First-principles data

HISS run on rutile TiO2, nickel at the titanium position (Ni_Ti), net spin 1 μB at charge -1 and 2 μB at charge -2 (remark: depends on the cell's size; this method missed its lab check) finished: E(−/2−) - E_VBM = 1.05 eV, E_CBM - E(−/2−) = 3.10 eV
G0W0@r2SCAN + r2SCAN relaxation energies run on HfZrO4 (P-1), interstitial palladium (Pd_i), an ordered alloy (remark: a lower state may be missing; less sure for a partly filled d or f shell; a charge may not be stable; the host's gap may be too narrow; not converged with the cell's size; not checked against measurements) finished: E(2+/+) - E_VBM = 2.94 eV, E(+/0) - E_VBM = 3.11 eV
DD-r2SCAN run on C (Fd-3m), Hf on C's site, in its lowest form at each charge finished: E(+/0) - E_VBM = 0.62 eV, pressure dependence of the (+1/0) level above EV, d(ET − EV)/dP = 1 meV/GPa, pressure coefficient of the energy separation from the (+1/0) level up to the CBM = 5 meV/GPa
HSE run on α-Al2O3 (R-3c), interstitial Au, in its lowest form at each charge (remark: a doubtful state; not checked against measurements) finished: E(+/−) - E_VBM = 5.77 eV, pressure dependence of the (+1/-1) level above EV, d(ET − EV)/dP = 7 meV/GPa, pressure coefficient of the energy separation from the (+1/-1) level up to the CBM = 44 meV/GPa